When aqueous-phase scission of the gallium–nitrogen bond in Ga(OH)2(H2O)-NHGa(OH)2(H2O) (a molecular model for GaN) by the HF2⁻ ion (3 extra explicit H2O, [etchant] = 1 M, incoming ligand coordinates to the metal first) is calculated with PBE0-D3(BJ)/SMD//B3LYP-D4 (remark: this method missed its lab check; includes the metal's uptake of water; the metal may hold too few waters; forms with a further bridge, which can be much lower, were left out), the Gibbs free energy at 25 °C of intermediate Int1 (after the metal binds a new ligand other than water, before bond cleavage) referenced to the infinitely separated reactants is -26.9 kJ/mol, the free energy of the second transition state (Ga-F bond formation with 2 hydrogen transfers) with respect to the isolated reactants at 25 °C is -14.3 kJ/mol and the ΔG(TS3, Ga–N cleavage) vs. separated reactants at 25 °C is 18.7 kJ/mol.
We ran RPBE on rescaled r2SCAN geometries on an excess oxygen atom in a-Mo36Si18N46 (in one cell, highest saddle point of the easiest endless diffusion path, with Mo neighbours at 1.91, 1.98, 2.03 and 2.04 Å, ZPE neglected) (remark: not checked against measurements; the glass itself settled at a saddle, which makes this unsure; for H in metallic glasses such barriers are mostly above the measured ones; a learned potential made the glass) and found that its activation energy for permeation per atom relative to triplet O2 gas is 0.16 eV.
When C_O with added H near the a-HfO2/a-InGaZnO4 interface (depth in a-InGaZnO4 = 3.7 Å, relative to interface 2) is calculated with HISS (remark: one site in one model; one charge is only metastable; the passivant doesn't stay bonded at the defect; includes a wider rearrangement of the stack; its depth differs with its charge; the same calculation in HSE06 missed its lab check), the defect level (+5/+4) above EV of a-InGaZnO4 is 6.64 eV.
We ran DD-r2SCAN + one-dimensional multiphonon theory with HSE06 coupling on a Zn dopant on a Sn site in rutile tin dioxide in P42/mnm, tetragonal (N↑ − N↓ equivalent to 3 μB at q = +1 and 2 μB at q = 0) (remark: the same atoms are lower as another defect; the carrier changes its orbital on the way; from an extrapolated curve; other routes probably dominate; such values missed their lab check badly, and real capture can be far faster) and found that its σn(T = 300 K) for direct multiphonon capture of an electron at a defect of charge +1 is 3.1e-21 cm².